DFT results

Task: estimate the DFT-PBEsol result for Mg₂Zn₂S₃Te [Amm2].
Answer: heat of formation -0.93 eV/atom

Q: What does DFT-r2SCAN give for the (11-20) surface of CdZnSe2 [R3m] (8.3 Å film)?
A: The valence band maximum below the vacuum level is 6.01 eV.